{"compound": "lanthanum lutetium scandium oxide (LaLuSc2O6)", "space_group": "Pmc21, No. 26", "system": "(010) slab", "method": "r2SCAN", "specific surface energy [J/m²]": 1.3}
{"compound": "Bi8TiF6", "space_group": "P4/nmm", "method": "HSE06", "birefringence at 193 nm from the HSE06 band structure": 0.262, "193 nm refractive index calculated with the HSE06 hybrid functional": 0.66}
{"compound": "Th2AsI2", "space_group": "R-3m, No. 166", "system": "gap: HSE06, wavelength: 193, period: 100, width: 30, height: 150", "method": "Meep, on r2SCAN", "wire-grid extinction ratio (ER) at λ = 193 nm [dB]": 30.1, "wire-grid transmittance T at λ = 193 nm [%]": 27}
{"compound": "gallium molybdenum selenide (Ga3Mo4Se11)", "space_group": "P321, No. 150", "method": "HSE06", "ΔE_f [eV atom⁻¹]": -0.7}
{"compound": "SiPS", "space_group": "Pnma", "system": "temperature: 300", "method": "HSE06", "largest eigenvalue of the κ_l tensor at 300 K (HSE06 + BTE) [W/(m K)]": 44.46, "average isotopically pure lattice thermal conductivity at 300 K (BTE, HSE06) [W/(m K)]": 20.62, "relative contribution of four-phonon processes to the scattering of heat-carrying modes at 300 K, from the Boltzmann transport equation with HSE06 [%]": 7.8, "HSE06 BTE mean free path Λ_50 at 50% thermal conductivity accumulation at 300 K [nm]": 58.4, "BTE-calculated a-axis lattice thermal conductivity κ_L at T = 300 K at the HSE06 level [W/(m K)]": 9.67, "b-axis lattice thermal conductivity at 300 K (HSE06, phonon BTE) [W/(m K)]": 44.46}
{"compound": "AgCu2VSe4", "space_group": "P-42m", "system": "temperature: 300", "method": "r2SCAN", "r2SCAN BTE lattice thermal conductivity along c at 300 K [W/(m K)]": 2.62}
{"compound": "Pd2Be4Se5S", "space_group": "P-4m2, No. 115", "method": "r2SCAN", "mean atomic volume [A^3/atom]": 18}
{"compound": "chalcopyrite ZnGeN2", "system": "temperature: 300", "method": "r2SCAN", "r2SCAN BTE lattice thermal conductivity along c at 300 K [W/(m K)]": 69.29}
{"compound": "WOF6", "space_group": "Cm, No. 8", "system": "(310) slab", "method": "r2SCAN+U+rVV10", "specific surface energy [J/m²]": 0.1}
{"compound": "radium zirconium sulfide (RaZrS3)", "space_group": "P63/mmc, No. 194", "system": "(11-20) slab", "method": "r2SCAN+rVV10", "specific surface energy [J/m²]": 0.6}
{"compound": "Si6Sb3As", "space_group": "Pm", "method": "HSE06+D3", "mean atomic volume [A^3/atom]": 24}
{"compound": "r-BN", "method": "HSE06", "remark": "or more", "smallest HSE06 direct gap between the top two valence bands near the band edge [eV]": 3.00}
{"compound": "monoclinic CuO", "space_group": "C2/c", "method": "r2SCAN+U with independent particles and r2SCAN+U's gap, where absorption reaches 1 per μm", "remark": "by direct transitions alone, 0.86 eV above the indirect gap", "photon energy at which the absorption coefficient reaches 1 μm⁻¹ [eV]": 1.76}
{"compound": "lanthanum aluminum sulfide (LaAlS3)", "space_group": "Pnma, No. 62", "method": "r2SCAN", "TDDFT reflectance at 58.4 nm [%]": 10.3, "TDDFT reflectance at 30.4 nm [%]": 0.70, "attenuation length at a wavelength of 58.4 nm from time-dependent DFT [nm]": 11.0, "attenuation length at a wavelength of 30.4 nm from time-dependent DFT [nm]": 80.7}
{"compound": "BiNaTeSe", "space_group": "R3m, No. 160", "system": "temperature: 900, bands: hse06, carriers: holes, doping: 19", "method": "phonons at Γ and the response to a field (r2SCAN)", "low-frequency dielectric constant used as input to AMSET": 46.2, "effective phonon energy for polar optical scattering [meV]": 20}
{"compound": "Sc3Zr4Tc16Al intermetallic", "space_group": "P3m1, No. 156", "system": "spin-orbit: if heavy", "method": "linear response in r2SCAN", "electron-phonon coupling strength from r²SCAN with any correction for spin-orbit interaction": 1.20}
{"compound": "hafnium iridium indium boride (Hf2Ir5InB2)", "space_group": "P4/mbm, No. 127", "method": "r2SCAN", "net magnetization [μB per atom]": 0.0}
{"compound": "ruthenium arsenide (RuAs4)", "space_group": "C2/c, No. 15", "method": "r2SCAN+rVV10", "shear modulus of elasticity [GPa]": 78, "E-modulus [GPa]": 193}
{"compound": "nickel platinum phosphide (NiPtP4)", "space_group": "P21/c, No. 14", "method": "r2SCAN+rVV10", "ΔE_f [eV atom⁻¹]": -0.6}
{"compound": "BiIn3Te2", "space_group": "I4/mmm", "method": "the Boltzmann equation for a metal (on r2SCAN's electron-phonon coupling, with PBEsol's spin-orbit correction)", "electron λ_mfp (300 K, r2SCAN, any SOC correction applied) [nm]": 6.7, "phonon-limited electrical resistivity at 300 K (r2SCAN, including any spin-orbit correction) [uOhm cm]": 29.90, "r2SCAN square-wire resistivity ρ (w = 8 nm, T = 300 K, any SOC correction included) [uOhm cm]": 41.3, "r2SCAN Drude scattering time τ of electrons at 300 K, including any SOC correction [fs]": 5.9, "resistivity anisotropy ρ_max/ρ_min": 1.78, "phonon contribution to the resistivity at T = 300 K along the best-conducting axis [uOhm cm]": 25.52}
{"compound": "CdZn3Sb8O16", "space_group": "P2", "method": "r2SCAN+rVV10", "net magnetization [μB per atom]": 0.0}
{"compound": "Cu2Pd3O8", "space_group": "Pmn21", "method": "r2SCAN+U with the gap of HSE06, with independent particles", "film extinction coefficient at 248 nm": 2.11, "248 nm refractive index (RI) of the film": 2.75}
{"compound": "InZnCdOF5", "space_group": "Cmmm, No. 65", "method": "r2SCAN", "ion-clamped dielectric constant (r²SCAN)": 2.76}
{"compound": "Sc6O5N", "space_group": "P-3m1, No. 164", "method": "isotropic Eliashberg theory in r2SCAN", "T_c (isotropic Migdal–Eliashberg) [K]": 14.0}